PBEsol on HSE06 geometries predicts that Ge on Al's site next to Ge on Al's site in wurtzite AlN (space group P63mc) (charge +1, spin 1/2, about Cs symmetry, nucleus: Al with 4 N at 1.88 to 1.90 Å, 3.16 Å from the atom with the most spin, mean of 2 alike) (remark: this charge is never the stable one) has a quadrupole coupling eQVzz/h of ²⁷Al of -2.19 MHz and a net spin on the atom (in its Voronoi cell) of 0.009 electrons.